First-principles data

| crystal | system | functional | remark | ΔH(298 K) relative to separated reactants [kJ mol⁻¹] |
|---|---|---|---|---|
| prereaction complex for gas-phase formation of CoHCl(CO)3 from Co(CO)3 and HCl by oxidative addition (OA) | 2S+1 = 2 | PW6B95-D3(BJ)//ωB97X-D3(BJ) | not checked against measurements | -8.3 |